Within LDA, SnSSe over ZrSe2 (S, Sn and Se planes from the bottom up) under AbC AbC-to-AbC BcA sliding (registry given bottom first, anions in caps, strained to a shared lattice constant a) (remark: not checked against measurements; rough, as the gap is nearly or fully closed) is found to have a change in the electrostatic potential step (vacuum above minus below) of -17.5 mV, a switchable 2D polarization (half the magnitude of the change in the vertical dipole per area) of 0.078 pC/m, a sliding barrier (out of AbC AbC stacking) of 43.75 meV per unit cell, a sliding barrier per area (out of AbC AbC stacking) of 3.685 meV/Å², a sliding barrier (out of AbC BcA stacking) of 4.34 meV per unit cell and a peak interlayer shear stress (out of AbC AbC stacking) of 676 MPa.

Within rev-vdW-DF2, the band of the antisymmetric Si-O stretch of O bonded to two Si (one mode per cell) at the reacting site before the step O-SiH3* + H2O → O-SiH2(OH)* + H2 (earlier: SiH3(NiPr2) binds at O-H and loses NiPr2 as HNiPr2) on (101) surface of α-cristobalite SiO2 with 4.9 Q³ silanols/nm² (simulation cell of 1.6 nm²) (remark: not checked against measurements) is found to have an infrared intensity (per cell, field normal to the surface) of 220 km/mol.

Within HSE06, substitutional rhodium on the silicon site (RhSi) in beta-Si3N4 (charge -2, spin 3/2, about Cs symmetry, nucleus: N with 3 Si at 1.74 to 1.76 Å, 2.95 Å from the atom with the most spin) is found to have an isotropic ¹⁴N hyperfine coupling a of 3.52 MHz, an axial ¹⁴N hyperfine coupling b (A∥ = a + 2b) of 0.79 MHz, a quadrupole coupling eQVzz/h of ¹⁴N of -2.30 MHz, a field-gradient asymmetry η of 0.06, a net spin on the atom (in its Voronoi cell) of 0.044 electrons and a net s spin on the atom (in its PAW sphere) of 0.004 electrons.

An In atom (bonded to 6 O; to 5 O without the defect; 3.93 Å from the defect) at an O vacancy with one H 2.7 Å away (charge -1; as H on metal; the missing O was bonded to 1 In, 1 Ga and 1 Zn; the metals nearest to the vacant site are Zn at 1.8 Å, In at 1.8 Å, In at 2.8 Å, In at 2.9 Å and Ga at 3.1 Å) in non-crystalline In–Ga–Zn oxide with [In]:[Ga]:[Zn] = 4:2:3 was studied in HSE06 on r2SCAN geometries (remark: such values missed their lab check, which had only other elements; a learned potential made the glass; metals trap two of the electrons, and in HSE06 such forms are almost never as stable as charge +1), where its quadrupole coupling C_Q of ¹¹⁵In equals -140 MHz.

NO adsorbed on Ge(100)-(2×1), with one Cl on each dimer atom (coverage 0.78 per nm², reacted: its N on 2 Ge, inserted into a surface bond, and in the surface 1 Ge-Ge bond opened) was studied in HSE06-D3//r2SCAN+rVV10 (remark: not checked against measurements; other products may be lower), where its reactive adsorption energy from the gas (negative if exothermic) equals -0.35 eV.

Within r2SCAN, an O atom (bonded to 1 In and 2 Ga; 3.12 Å from the defect) (the lower in shift of 2 such) at interstitial H (charge -1; as a hydroxyl; nearest metals Ga at 2.4 Å, In at 2.6 Å, Ga at 2.7 Å, Ga at 2.9 Å and Ga at 2.9 Å) in amorphous oxide of In and Ga in the atomic ratio 1:5 (remark: not checked against measurements; a learned potential made the glass; metals trap two of the electrons, and in HSE06 such forms are almost never as stable as charge +1; without the cell's charged background, about 0.2 eV higher per unit of positive charge; with the core hole its sign may differ) is found to have an initial-state O 1s binding-energy shift (relative to its element's mean in the defect-free film) of -0.38 eV and an initial-state O 1s binding-energy shift (relative to the same atom without the defect) of -0.06 eV.

Within harmonic transition-state theory on r2SCAN+rVV10//rev-vdW-DF2, the reaction Mo((CH3)3CN)2(N(CH3)2)2* → Mo((CH3)3CN)(N(CH3)2)2* + (CH3)3CN* on Mo(110) precovered with 14.3 Al per nm² (1.75 nm² cell) (remark: the same calculation in rev-vdW-DF2 missed its lab check on clean surfaces' barriers; the saddle has no imaginary mode on a rigid slab; may be too fast, as any rise to the separated fragments isn't counted) is found to have a log10 of the forward rate constant in s⁻¹ (200 °C) of 7.1, a log10 of the forward rate constant in s⁻¹ (300 °C) of 8.0, a log10 of the forward rate constant in s⁻¹ (400 °C) of 8.6 and a log10 of the reaction probability per collision from the gas (300 °C) of 0.0.

the decomposition of adsorbed MoN(PF3)3 to adsorbed MoN(PF3)2 and PF3 over the Mo/N-terminated (001) surface of β-Mo2N was studied in rev-vdW-DF2, where its Mo-P distance in the transition state (breaking bond) equals 2.80 Å, its magnitude of the transition state's imaginary frequency (rigid slab) equals 113 cm-1, its net Bader charge on the adsorbate in the transition state equals -1.28 e and its zero-point correction to the forward barrier equals -0.04 eV.

Within r2SCAN+rVV10, the reaction GeH3* → GeH2* + H* (decomposition of an adsorbed fragment; the group's H moves to a surface Si atom that is two bonds from its site) at the two atoms of one dimer (Si-GeH3 and Si-H) on otherwise bare Si(001)-(2×1) with one Ge atom immediately beneath the site (surface supercell of 2.36 nm²) (remark: not checked against measurements) is found to have a reaction energy of 0.47 eV and a reaction energy (to the product, at the best site found) of -1.09 eV.

Within rev-vdW-DF2, an ordered monolayer of the silanetriol C2H8O3Si (O-H* + R-Si(OH)3 → O-Si(OH)2R* + H2O, R = ethyl) on OH-terminated 4H-SiC(0001), one OH per outermost Si atom (molecular coverage 4.07 nm⁻², 1 per periodic cell) (remark: not checked against measurements; on the hexagonally stacked one of this polytype's two terraces; the silanes aren't cross-linked) is found to have a reaction energy per molecule (from the uncoated surface and the gas, negative if favourable) of -0.49 eV and a reaction energy per area (from the uncoated surface and the gas, negative if favourable) of -2.0 eV/nm².

An In atom (bonded to 4 O at 2.12 to 2.18 Å and 1 N at 2.14 Å; bonded to the added N; 0.9 Å into the amorphous InGaZnO4 from the interface) at an O vacancy with added NH (charge 0; 1.6 Å into the amorphous InGaZnO4 from the interface) in a stack of amorphous SiO2 on amorphous InGaZnO4 was studied in HSE06 ΔSCF (remark: atoms' shifts narrowly missed their lab check; one small model of the interface), where its core-level In 3d binding-energy shift (relative to the same atom without the defect) equals -0.17 eV.

Within r2SCAN, a Ga atom (bonded to 4 O; 2.45 Å from the defect) at interstitial H (charge +1; as a hydroxyl; nearest metals Ga at 2.4 Å, Ga at 2.6 Å, Ga at 2.8 Å, In at 3.1 Å and Zn at 3.1 Å) in non-crystalline In–Ga–Zn oxide with [In]:[Ga]:[Zn] = 2:1:1 (remark: such values missed their lab check; a learned potential made the glass) is found to have a quadrupole coupling C_Q of ⁷¹Ga of -24.7 MHz and a field-gradient asymmetry η of 0.20.

AlH(CH3)2(ads) → AlH(CH3)(ads) + CH3(ads) on RuAl(100) (Al termination, Ru precoverage 22.3 nm⁻²) (A = 1.07 nm²) was studied in optB88-vdW//rev-vdW-DF2 (remark: the same calculation in rev-vdW-DF2 missed its lab check on clean surfaces' barriers; the layer has a lower arrangement that the search missed; the program warned about an electronic state; the layer is metastable; further bonds break past the saddle), where its energy of the transition state less that on the clean surface, both relative to the gas equals -2.65 eV.

One triplet O2 molecule in Ga2O3 with an amorphous structure (at one supercell's bottleneck, with a closest O–Ga contact of 2.14 Å and its centre 2 Å from the nearest atom of the empty host) was studied in transition-state theory on r2SCAN+rVV10 (remark: not checked against measurements; a learned potential made the glass; bonds of the glass change; the search can miss sites where the gas takes an electron or reacts; the gas only turns or shifts at the saddle; a lower path may be missing; uncertain by an order of magnitude or more; a real film may be far more permeable), where its log10 of the permeability in mol/(m s Pa) (that cell's, dilute gas, 25 °C) equals -78.1, its log10 of the permeability in mol/(m s Pa) (that cell's, dilute gas, 200 °C) equals -55.1 and its log10 of the permeability in mol/(m s Pa) (that cell's, dilute gas, 400 °C) equals -43.4.

F_i diffusion in C1 V1 (Fm-3m) (kick-out geometry at rest (F replaces C, which is ejected), at the highest saddle point of 3D diffusion, 2 nearest-neighbour V, C host atoms relaxed off their sites) was studied in r2SCAN (remark: run without spin, though r2SCAN would give the crystal moments), where its vibrational energy ħω of F in the fixed host (lower of two modes across the path) equals 40 meV and its vibrational energy ħω of F in the fixed host (higher of two modes across the path) equals 90 meV.

Within PBEsol on HSE06 geometries, Ga on Zr's site in monoclinic ZrO2 (P21/c) (charge 0, spin 1/2, about C1 symmetry, nucleus: O with 3 Zr at 2.05 to 2.20 Å, 2.73 Å from the atom with the most spin) (remark: a lower, rearranged state exists; the sign means little, as η is near 1) is found to have a quadrupole coupling eQVzz/h of ¹⁷O of -1.40 MHz.

C on O's site with added H near the interface of amorphous Al2O3 on bixbyite In2O3(001) (2.5 Å into the bixbyite In2O3 from interface 1) was studied in HSE06 (remark: one site in one model; the passivant doesn't stay bonded at the defect; its depth differs with its charge), where its net spin moment (charge state +5) equals 0.00 μB.

Cr at the symmetric [1-100] tilt grain boundary with (11-21) boundary plane in hcp Ru (0.84 nm² per solute atom) was studied in r2SCAN (remark: only its sign was checked against measurements; the host has moments that may be an artifact), where its Rice-Wang change in the work of separation per solute atom (negative if embrittling) (solute at its most stable site on either fracture surface) equals -0.45 eV and its change in the work of separation per area (solute at its most stable site on either fracture surface) equals -0.09 J/m².

The V_Ru–B complex in Al3 Ru2 (I4/mmm) (B coordinated by 4 Ru + 1 Al, with an Al_Ru antisite, including the vacancy formation energy, μ_B from α-rhombohedral B, μ_Ru of elemental Ru) was studied in RPBE on rescaled r2SCAN geometries (remark: not checked against measurements), where its solution energy (without zero-point energy) equals 2.17 eV.

Hf1 O2 (Pca21) (polar orthorhombic, shortest axis b and longest a, shear system (001)[100], other five stress components relaxed) was studied in r2SCAN (remark: on a k-mesh that may miss the band edges), where its computed band gap (at 0% shear strain) equals 4.94 eV, its computed band gap (at 1.4% shear strain) equals 4.93 eV, its computed band gap (at 3.5% shear strain) equals 4.91 eV, its computed band gap (at 5.2% shear strain) equals 4.90 eV, its computed band gap (at 6.1% shear strain) equals 4.89 eV and its computed band gap (at 7% shear strain) equals 4.89 eV.

Within PW6B95-D3(BJ)//ωB97X-D3(BJ), the pre-reaction complex of the gas-phase ligand exchange Ta(CH3)3Cl2 + GeH4 → TaH(CH3)2Cl2 + GeH3CH3 (spin singlet) (remark: not checked against measurements) is found to have an enthalpy at 298 K relative to the separated reactants of -8.9 kJ/mol.

gaseous ScCl3 (name: scandium trichloride) was studied in binary-encounter-Bethe (BEB) theory on G0W0 levels//ωB97X-D3(BJ) (remark: not checked against measurements), where its total electron-impact ionization cross section at 12 eV equals 0.0189 Å², its total electron-impact ionization cross section at 15 eV equals 1.99 Å², its total electron-impact ionization cross section at 20 eV equals 5.49 Å², its total electron-impact ionization cross section at 30 eV equals 9.82 Å², its total electron-impact ionization cross section at 50 eV equals 13.0 Å² and its total electron-impact ionization cross section at 70 eV equals 13.6 Å².

Within TASK, H interstitial defect in the vicinity of the orthorhombic Hf0.5Zr0.5O2(100)/a-Al2O3 interface (on the a-Al2O3 side, 2.1 Å from interface 2, bonds: 1 O at charge +1, 1 Al at charge -1) (remark: one site in one model; a metastable level in HSE06; the same calculation in HSE06 missed its lab check) is found to have a transition level above valence band of orthorhombic Hf0.5Zr0.5O2 (0/-1) of 1.36 eV.

Zn on Al's site in GaAlSb2 (P-4m2) (an ordered alloy) was studied in r2SCAN+rVV10 with HSE06 band edges + a hydrogenic model with r2SCAN's band mass (remark: spin-orbit coupling matters here, and is left out; this method missed its lab check), where its transition level above valence band (0/-1) equals 0.02 eV and its transition level below conduction band (0/-1) equals 1.07 eV.

Within LAK on r2SCAN geometries, a Zn atom (bonded to 4 O; 3.87 Å from the defect) at an O vacancy holding one H (charge -1; as H on metal; the missing O was bonded to 2 In and 2 Zn; nearest metals Zn at 1.9 Å, In at 2.1 Å, Zn at 2.7 Å, In at 3.0 Å and Ga at 3.2 Å) in amorphous In-Ga-Zn oxide (In:Ga:Zn = 1:1:2) (remark: such values missed their lab check; a learned potential made the glass; metals trap two of the electrons, and in HSE06 such forms are almost never as stable as charge +1; the sign means little, as η is near 1) is found to have a quadrupole coupling C_Q of ⁶⁷Zn of -11.0 MHz.

SiH3N(CH3)2* splitting into N(CH3)2* and SiH3* on the (111) facet of C54-TiSi2, Si-terminated, with 10.3 Cl per nm² preadsorbed (A = 1.36 nm²) was studied in optB88-vdW//rev-vdW-DF2 (remark: the same calculation in rev-vdW-DF2 missed its lab check on clean surfaces' barriers; the surface itself rearranges; the layer rearranges into a lower form than its reference; it may split as it lands; the layer has a lower arrangement that the search missed; the barrier may be too high, as the path starts above the reactants' lowest state; counts from the reactant's rearranged layer; the top may be too high, as its layer is in a higher form than the reactant's; may include a further rebuilding of the surface; DFT didn't follow the whole path), where its activation barrier from the adsorbed reactant equals 2.68 eV.

The band of the bend of SiH bonded to Cl and two Ir (the higher in wavenumber of 2 such; one mode per cell) at the reacting site before the step SiH2Cl* → SiH2* + Cl* (earlier: SiH2Cl2 dissociates at its bond to Cl) on pristine Ir(111) (simulation cell of 1.0 nm²) was studied in rev-vdW-DF2 (remark: such values missed their lab check in r2SCAN+rVV10; one H had left the Si atom beforehand, which the equation doesn't show), where its harmonic wavenumber equals 726 cm-1.

The Co_Cu-B_i pair in Cu (Fm-3m) (supercell of 108 sites, pair distance 4.04 Å, 1 shared host neighbour, B with 6 neighbouring Cu) was studied in r2SCAN (remark: a lower filling of the d orbitals may be missing), where its magnetic moment of Co equals 1.87 μB and its magnetic moment of B equals 0.00 μB.

An O atom (in C3H7AlO; bonded to C and Al, and to Ga of the surface) of the adsorbed product of the step O-H* + O-AlMe(OiPr)* → (O)2Al(OiPr)* + CH4 (earlier: AlMe2(OiPr) monomer binds at O-H and loses Me as CH4) on amorphous InGaZnO4 with 6.9 OH per nm² (coverage 0.86 per nm²) was studied in PBEsol ΔSCF on r2SCAN+rVV10 geometries (remark: its lab check passed, but had no case like this; one small patch, and a learned potential made the glass; the surface is metastable, as it has a lower form; the product may have lower forms), where its core-level O 1s binding energy (from the vacuum level of the adsorbate-free surface, calibrated to one measured line) equals 537.03 eV and its core-level O 1s binding-energy shift (relative to the substrate's own line) equals 2.39 eV.

Within r2SCAN, He trapped at a vacancy of Ti in TiAlN2 (I41/amd) (remark: not checked against measurements; the lone vacancy reconstructs, with one Al atom moved from its own site to a site of Ti) is found to have a log10 of the vacancies per host atom needed to trap half of the He (100 °C) of -54.3, a log10 of the vacancies per host atom needed to trap half of the He (400 °C) of -30.1 and a log10 of the vacancies per host atom needed to trap half of the He (800 °C) of -18.9.

Within PBEsol on HSE06 geometries, the indium–manganese complex (InGa–MnGa) in Ga1 N1 (charge +2, spin 1, about C1 symmetry, nucleus: Ga with 4 N at 1.92 to 2.04 Å, 3.19 Å from the atom with the most spin) (remark: the isotropic part lacks core polarization) is found to have an isotropic ⁶⁹Ga hyperfine coupling a of 25.4 MHz and an axial ⁶⁹Ga hyperfine coupling b (A∥ = a + 2b) of 2.32 MHz.

Within binary-encounter-Bethe (BEB) theory on G0W0 levels//ωB97X-D3(BJ), gaseous TiCl4(py) (name: tetrachloro(pyridine)titanium) (remark: not checked against measurements) is found to have a peak total electron-impact ionization cross section of 30.5 Å² and an electron energy at the peak of the ionization cross section of 72 eV.